HSE06-D3(BJ)//r2SCAN+rVV10 gives an inhibitor layer of butylphosphonic acid (bound by BuPO3H2 + OH* → PC4H10O3* + H2O) on amorphous SiO2 with 4.1 OH per nm² (1.45 nm² cell) (remark: r2SCAN+rVV10 missed its lab check on layers' densities and losses; one patch of a glass that a learned potential made; the reference surface relaxed to a lower form; the slab has a lower form) a stepwise reaction energy per added molecule for a coverage increase from 0 to 0.7 molecules/nm² of -1.05 eV, a stepwise reaction energy per added molecule for a coverage increase from 0.7 to 1.4 molecules/nm² of -0.67 eV, a stepwise reaction energy per added molecule for a coverage increase from 1.4 to 2.1 molecules/nm² of -0.65 eV, a stepwise reaction energy per added molecule for a coverage increase from 2.1 to 2.8 molecules/nm² of -1.03 eV, a stepwise reaction energy per added molecule for a coverage increase from 2.8 to 3.4 molecules/nm² of -0.71 eV and a stepwise reaction energy per added molecule for a coverage increase from 3.4 to 4.1 molecules/nm² of 0.30 eV.
r2SCAN gives a Ga atom (bonded to 6 O; 4.00 Å from the defect) at an O vacancy (charge +2; the missing O was bonded to 2 In, 1 Ga and 1 Zn; nearest metals In at 2.0 Å, Zn at 2.1 Å, Ga at 2.3 Å, In at 2.8 Å and In at 2.8 Å) in amorphous phase of InGaZnO₄ (3 K/ps quench) (remark: such values missed their lab check; a learned potential made the glass; includes a lasting rearrangement of the glass) a ⁷¹Ga C_Q of -14.0 MHz and a quadrupolar asymmetry parameter ηQ of 0.42.